Calculated properties

Calculations on LiCuPO4 (R-3) with GGA-PBE (remark: not the ground state) yield a magnetization M of 0.00 μB/atom.